Simulation summary

Bi2Pd3S2 (space group #199), neutral Pd antisite on the Bi site, 28-atom host supercell; r2SCAN+rVV10; DOS near E_F (about ±0.4 eV) 0.306 states/eV per atom
Ca2H4Pd (space group #139); GGA-PBEsol; lowest optical phonon frequency at Γ (imaginary shown as negative) 127.6 1/cm
Co4NiRu (space group #38); GGA-PBEsol; cell parameter a 4.010 Å; b-axis length 2.506 Å; lattice parameter c 13.01 Å; calculated density 10.05 g/cm^3; average nearest-neighbor distance ⟨d_NN⟩ 2.461 Å; separation of the closest pair of atoms 2.446 Å
(010)-oriented NbPtSi surface (space group #62), 7.6 Å thick film; HISS; calculated E_gap 0.00 eV
YPo (space group Fm-3m); GGA-PBEsol; B_0 59 GPa
IrSr2, thin film exposing the (110) face, roughly 8 Å in thickness, outermost Ir sites occupied by Co; r2SCAN meta-GGA (remark: doubtful: the cell isn't fully relaxed); DOS near E_F (about ±0.2 eV) 0.752 states/eV per atom; near-E_F spin polarization -36.89 %; largest atomic spin magnetic moment 1.971 μ_B
Sc6Sb2P (space group P-62m); PET-OMat-S (machine-learned potential); formation energy per atom -0.87 eV per atom
Co3MoSi5 (space group #119); r2SCAN meta-GGA; cell parameter a 3.800 Å; lattice parameter c 16.33 Å
(101)-oriented Ir2MgTi2 surface (space group #127), 10.9 Å thick film; HSE06 hybrid DFT; DOS near E_F (about ±0.2 eV) 0.506 states/eV per atom
Ge3Ni4SiTi4 (space group #6), Ni-site Fe (site 1 of 4), 1-in-8 replacement; HSE06 hybrid DFT; DOS near E_F (about ±0.4 eV) 0.269 states/eV per atom; near-E_F spin polarization -19.94 %; net magnetic moment of the simulation cell (spin only) 2.028 μ_B; largest atomic spin magnetic moment 2.877 μ_B
K3NaAu2Bi2 (space group Pm); HSE06 hybrid DFT; cell parameter a 6.370 Å; b-axis length 6.494 Å; lattice parameter c 6.815 Å; cell angle beta (conventional cell) 105.9 degrees
Hf5TiN5 (space group C2/m), (100) surface, 4.7 Å film; HSEsol; DOS near E_F (about ±0.2 eV) 0.422 states/eV per atom